We ran r2SCAN+rVV10 on a substitutional Ni impurity at the Co site (NiCo) (next to 6 Co, 2 Ge and 3 Si) in trigonal Co7Ge3Si (P3m1) (1 out of 21) and found that its maximum site-projected spin moment is 1.814 μ_B.
We ran HISS on the (110) surface of Y5Ir4Ni (P4/mmm) (7.1 Å film) and found that its work function is 3.7 eV.
When cubic CoRhMgSi(110) (F-43m) (8.2 Å thick film) is calculated with LDA, the DOS near EF (about ±0.2 eV) is 0.644 states/eV per atom.
When the (100) surface of Nb8Mn (I4/mmm) (9.7 Å film) is calculated with GGA-PBEsol, the work function is 3.8 eV.
We ran GGA-PBEsol on monoclinic ordered Hf1.5Zr1.5PAs (Cm) and found that its DOS near EF (about ±0.4 eV) is 0.589 states/eV per atom and its enthalpy of mixing ΔH_mix from the Cmcm end members Hf3PAs and Zr3PAs is -0.540 meV per atom.
When a substitutional Rh impurity at the Co site (RhCo) in L21 AlCo2Mn (1 out of 16) is calculated with PET-OMat-S (machine-learned potential), the ΔE_sub is -0.5 eV.
When rhombohedral Cu4ZrMg3(10-10) (R-3m) (5.1 Å thick film) is calculated with HSE (remark: doubtful: the cells may differ in a second way, such as a distortion that only some of them made, so their differences needn't come from the stated change), the DOS near EF (about ±0.2 eV) is 0.491 states/eV per atom.
When rhombohedral ordered TiW0.5Mo0.5C2(11-20) (R3m) (6.1 Å thick film) is calculated with LDA, the DOS near EF (about ±0.2 eV) is 0.438 states/eV per atom.
We ran r2SCAN+D3(BJ)-ATM+SOC on AgSbS2 (Pnma) (remark: doubtful: it includes the strain energy of another functional's geometry) and found that its formation enthalpy is -0.3 eV per atom. In the lab, AgSbS2 (phase not stated) shows a formation enthalpy of -103 kJ/mol, or -0.267 eV/atom (298 K, EMF).
When Si substituting for Bi in Ti3Bi (Pm-3n) (1 in 8) is calculated with r²SCAN, the unit-cell parameter a is 5.261 angstrom, the mean dopant–neighbour distance over the 12 closest atoms is 2.756 angstrom and the relative change in volume per atom is -1.675 %.
We ran TM on Co substituting for W (14-fold site) in W (Pm-3n) (1 in 32) and found that its DOS near EF (about ±0.4 eV) is 0.472 states/eV per atom, its spin polarization ratio near the Fermi energy is -2.87 %, its net spin magnetic moment per cell is 2.023 μ_B and its maximum site-projected spin moment is 1.434 μ_B.
We ran WC on rhombohedral GaFe8Sc3 (R3m) (remark: doubtful: it includes the strain energy of another functional's geometry) and found that its formation enthalpy is -0.3 eV per atom.
When monoclinic Sn4Au2Pd(110) (C2/m) (7.8 Å thick film) is calculated with r2SCAN+D3(BJ)-ATM (remark: doubtful: it includes the strain energy of another functional's geometry), the surface energy is 0.9 J/m2.
When monoclinic ordered Zr0.5Ti0.5SSe (Cm) is calculated with rVV10, the highest Γ-point phonon frequency of the simulation cell is 322.8 cm⁻¹.
We ran GGA-PBEsol on a substitutional Ba impurity at the La site (BaLa) in tetragonal AlPt4La2Ge3 (P-4m2) (1 out of 8) and found that its DOS near EF (about ±0.4 eV) is 0.563 states/eV per atom.
When a neutral missing K atom (VK) in monoclinic CdK2N12 (C2/m) (pure-element reservoirs, 45-atom supercell) is calculated with SevenNet-l3i5 (machine-learned potential), the formation enthalpy is 3.2 eV.
When orthorhombic bismuth oxysulphide(001) (Pnnm) (7.6 Å thick film) is calculated with HSE, the surface energy is 0.4 J/m2.
When orthorhombic MoW2Nb2Ta(010) (Amm2) (9.0 Å thick film) is calculated with HSE (remark: doubtful: it includes the strain energy of another functional's geometry), the surface energy is 3.0 J/m2.
When orthorhombic ordered W0.5Mo0.5Ge2(010) (Cmmm) (12.3 Å thick film) is calculated with LDA, the DOS near EF (about ±0.2 eV) is 0.676 states/eV per atom.
We ran r²SCAN on neutral antisite Co on the Fe sublattice (CoFe) in orthorhombic CoRh4Fe (Pmmm) (supercell size: 48 atoms) (remark: doubtful) and found that its net spin magnetic moment per cell is 4.579 μ_B.
When hexagonal SnSc2N(11-20) (P63/mmc) (6.5 Å thick film) is calculated with r2SCAN+SOC, the theoretical bandgap energy is 0.0 eV.
We ran MACE-MPA-0 (machine-learned potential) on a neutral missing Cu atom (VCu) (site 1 of 2) in hexagonal AlCu6Mg (P-6m2) (pure-element reservoirs, 24-atom supercell) and found that its formation enthalpy is 0.9 eV.
We ran HSE on tetragonal RbHI2 (I4/mcm) and found that its theoretical bandgap energy is 4.7 eV.
When Co substituting for Cu in PdCuAl2 (P4/mmm) (1 in 8) is calculated with GGA-PBEsol (remark: doubtful), the ΔE_sub is -0.6 eV.
When a substitutional Cu impurity at the Au site (CuAu) in tetragonal Au2LaGe2 (I4/mmm) (1 out of 10) is calculated with r2SCAN+rVV10, the DOS near EF (about ±0.4 eV) is 0.268 states/eV per atom.
When a neutral N interstitial (N_i) in monoclinic Zr8C3N4 (C2/m) (pure-element reservoirs, 30-atom supercell) is calculated with GGA-PBEsol, the formation enthalpy is -3.6 eV.
When Ag3TeSe4 (Pmn21) is calculated with r²SCAN, the volume per atom is 28 Å³ per atom.
When orthorhombic Ni2Pt3Co3 (Immm) is calculated with GGA-PBEsol, the isotropic aggregate VP is 5.172 km/s, the isotropic aggregate VS is 2.754 km/s and the Debye temperature from elastic constants is 396.4 K.
When monoclinic Ga2Si2O7(010) (P21/c) (4.7 Å thick film) is calculated with BEEF-vdW, the theoretical direct band gap is 2.486 eV.
When a neutral missing Pt atom (VPt) in tetragonal Cu3Pt2 (P42/m) (40-atom host supercell, Cu-rich regime) is calculated with r2SCAN+SOC (remark: doubtful: it includes the strain energy of another functional's geometry), the formation enthalpy is 1.0 eV.
We ran LDA on neutral antisite Zn on the Mg sublattice (ZnMg) (site 1 of 3) in hexagonal ordered Mg0.875Zn0.125 (P-6m2) (supercell size: 48 atoms) (remark: doubtful) and found that its DOS near EF (about ±0.4 eV) is 0.330 states/eV per atom.
When Ir3Pt2Pd (P-1) is calculated with r²SCAN, the unit-cell parameter a is 2.746 angstrom, the b is 5.510 angstrom, the c lattice constant is 6.128 angstrom, the calculated density is 20.28 g cm⁻³, the mean distance to the closest neighbouring atom is 2.698 angstrom and the mean interatomic distance between palladium and its 12 nearest neighbouring atoms is 2.759 angstrom.